First-principles data

Calculations on Sr3AsSb (Pmmn) with r²SCAN yield a formation energy of -1.31 eV atom⁻¹.
Calculations on pyrite-type SiN2 (-2.4% biaxial strain parallel to (001)) with r²SCAN yield a lowest optical phonon frequency at Γ (imaginary shown as negative) of 416.9 cm^-1, a mean electronic dielectric constant ε∞ of 5.108 and an isotropically averaged refractive index n(λ → ∞) of 2.260.